First-principles data

| Compound | Functional | Remark | Barrier height Φ_Bn [eV] | Barrier height Φ_Bp [eV] |
|---|---|---|---|---|
| La(111) [Fm-3m]/RuGa2(010) [Fddd] | r2SCAN+rVV10 with HSE06 band edges | this method failed a lab check: a barrier's change between two metals on one substrate | 0.76 | -0.17 |